Task: estimate the HSE06+D3(BJ) result for an S vacancy near the interface of a-SiO2 on ML MoS2 (monolayer MoS2 side of interface 2, 1.5 Å in, site with 3 Mo neighbours) (remark: one site in one model; the defect moves or rebonds away from this site; a broken-symmetry spin state; this method missed its lab check).
Answer: isotropic part of the 95Mo hyperfine tensor at the atom with the largest spin, charge state -1 39.4 MHz